DFT results

Formula  Symmetry  Case  Method  Remark  Result
polar Pca2₁ ZrO2 containing Pr on 12.5% of cation sites together with compensating O-site vacancies on 3.12% of O sites  -  stress-free, one quasi-random Zr28Pr4O62 cell  r²SCAN+rVV10  the polar phase is strongly distorted  effective coordination number of praseodymium 7.3; average bond length of Pr 2.401 Å; effective coordination number of zirconium 6.5; average bond length of Zr 2.145 Å; effective coordination number of oxygen 3.3; average bond length of O 2.161 Å
amorphous In-Zn oxide (In:Zn = 2:1)  -  O atom (bonded to 2 In and 2 Zn; 3.71 Å from the defect) at an O vacancy with one H 3.3 Å away (charge -1; as H on metal; the missing O was bonded to 3 In and 1 Zn; the metals nearest to the vacant site are In at 1.8 Å, In at 1.9 Å, In at 2.0 Å, In at 3.4 Å and In at 3.5 Å)  HSE06 on r²SCAN geometries  such values missed their lab check; a learned potential made the glass; metals trap two of the electrons, and in HSE06 such forms are almost never as stable as charge +1  ¹⁷O NMR quadrupolar coupling parameter C_Q 3.54 MHz
hafnium zirconate  No. 7  complex formed by carbon on the oxygen site and scandium on the hafnium site, an ordered alloy, in its lowest form at each charge  DD-r²SCAN  the pair may not be bound; its two charges lie on unlike sites or axes; not checked against measurements  (−1/−3) transition level above the valence band 3.83 eV; dε(-1/-3)/dP, referenced to the VBM 13 meV/GPa; pressure derivative of the (-1/-3) level depth below the conduction-band minimum 0 meV/GPa
one P atom on free-standing monolayer H-phase MoS2 with the closest cross-face pair of S vacancies  -  where it lands  HSE06-D3(BJ) on r²SCAN+rVV10 geometries  -  net spin magnetic moment μs 1 μ_B; theoretical zone-center energy gap in a periodic sheet of 79 atoms 1.24 eV
(110) slab in vacuum with 10 cation layers cleaved from bulk rock-salt GaN (space group Fm-3m)  -  2×2 cell, with 3 H2O taken up on each face per 50 Å² cell  LDA on r²SCAN+rVV10 geometries  not checked against measurements  polymorph energy of the parent crystal versus bulk wurtzite (P63mc) 872.5 meV per cation
an extra P atom in amorphous Cu50Ta50  -  relaxed from the largest voids, mean over sites  PBEsol on r²SCAN geometries  the same calculation in r2SCAN missed its lab check; a learned potential made the glass; some hops end in hardly any well; other atoms move most in some hops; single hops understate the barrier to diffusion  smallest single-jump activation barrier 0.82 eV
surface obtained by adding 7.9 O atoms per nm² to bare Ru(0001)  -  recoil ejection of O from the surface, kick along the outward normal to the O atom, which has 3 O-Ru bonds to the surface and is outermost, 0.76 nm² cell at 0 K  r²SCAN molecular dynamics  not checked against measurements  estimated asymptotic outward kinetic energy of O for an initial recoil energy of 5.819 eV 0.17 eV; estimated asymptotic outward kinetic energy of O for an initial recoil energy of 7.976 eV 2.39 eV
β-Si3N4(0001) functionalized with 6.0 NH2 and 6.0 NH per square nanometer  -  reaction N-SiHCl2* + N → N-SiCl2* + NH (hydrogen abstraction by a radical; following N-H* + SiHCl3 → N-SiHCl2* + HCl; the grafted Si is bonded to one NH of the surface), 1.50 nm² cell  transition-state theory on r²SCAN+rVV10  not checked against measurements  lg(r/s⁻¹) per vacant site for reaction from the gas phase at 100 °C and 1 Torr 2.1; lg(r/s⁻¹) per vacant site for reaction from the gas phase at 200 °C and 1 Torr 2.7; lg(r/s⁻¹) per vacant site for reaction from the gas phase at 300 °C and 1 Torr 3.1; lg(r/s⁻¹) per vacant site for reaction from the gas phase at 400 °C and 1 Torr 3.4; log10 surface reaction rate constant (s⁻¹, from the adsorbed state, 100 °C) 8.2
adsorbate-free Cu(111)  -  band of the C-H stretch of CH3 bonded to N (mixed with the symmetric C-H stretch of CH3 bonded to Si; 2 modes per cell) at the reacting site after the step SiMe3(NMe2) → SiMe3* + NMe2*, 0.9 nm² cell  r²SCAN+rVV10  not checked against measurements; the product may have lower forms  IIR per cell (E ⊥ surface) 35 km/mol
N on O's site near the interface of amorphous Al2O3 on amorphous InGaZn4O7  -  0.3 Å into the amorphous Al2O3 from interface 1  HSE06  one site in one model; includes a wider rearrangement of the stack; this method missed its lab check  +4/+2 trap level above the valence band edge of amorphous InGaZn4O7 1.10 eV; +2/+1 trap level above the valence band edge of amorphous InGaZn4O7 1.25 eV
monoclinic hafnium dioxide  No. 14  complex formed by lanthanum on the hafnium site and an interstitial lithium atom, charge 0, atom: O with 1 Li at 1.97 Å, 2 Hf at 2.00 to 2.09 Å, 1 La at 2.28 Å and 1 O at 2.56 Å, 2.0 Å from the defect  r2SCAN  -  ground-state partial charge on oxygen from Bader analysis -1.33 e; Δq_Bader(O) relative to the pristine bulk -0.04 e
molybdenum hemicarbide  No. 60  vacancy-mediated migration of osmium, on Mo's site, paired with a vacancy of Mo, axes a < c < b  r2SCAN  not checked against measurements; activation energies built on it missed their lab check  migration barrier within the (010) plane 2.82 eV; upper limit on the migration energy for diffusion in all three dimensions 2.91 eV; peak energy of the highest impurity–vacancy exchange step, measured from the most strongly bound impurity–vacancy pair 2.54 eV
interstitial F in amorphous In-Ga oxide (In:Ga = 1:5)  -  at a site where it rests at charge -1 as a fluoride ion, with F bonded to Ga at 1.83 Å, In at 2.15 Å, Fermi level at the conduction band minimum, against ½F2  HSE06  a learned potential made the glass; not checked against measurements; one site in one model  E_form, charge state -1 -3.24 eV
Al(N(CH3)2)Cl2 adsorbed on Al/Cu-terminated η2-CuAl(001) (axes b < c < a)  -  -  rev-vdW-DF2  this method missed its lab check  chemisorption or physisorption energy (negative if bound) -2.65 eV; formation energy relative to Al(s), CH4(g), NH3(g), HCl(g) and H2(g) -3.19 eV
hexagonal germanium oxide  -  phosphorus on the germanium site, charge +1, C2 symmetry, local vibrational mode: the highest of 9  HSE06 at r²SCAN's lattice  its lab check passed, but had no case like this  harmonic vibrational wavenumber 1116 cm^-1
amorphous In-Ga-Zn oxide (In:Ga:Zn = 1:3:6)  -  O atom (bonded to 2 Ga and 1 Zn; 1.64 Å from the defect) at interstitial H (charge +1; as a hydroxyl; nearest metals Zn at 2.3 Å, Zn at 2.4 Å, Ga at 2.5 Å, Zn at 2.6 Å and Ga at 2.7 Å)  r2SCAN  such values missed their lab check; a learned potential made the glass  ¹⁷O NMR quadrupolar coupling parameter C_Q 4.42 MHz; asymmetry parameter η of the electric field gradient tensor 0.49